Simulation summary

monoclinic HfO2, scandium–tantalum defect pair (Sc_Hf–Ta_Hf), charge 0, atom: Ta with 7 O at 1.93 to 2.22 Å, part of the defect by PBEsol ΔSCF on r2SCAN geometries (remark: such values missed their lab check, which had only other elements; the frozen core may make Ta's shifts 10 to 20% too large) => Ta 4f core-level shift with respect to Ta_Hf in the +1 charge state -0.28 eV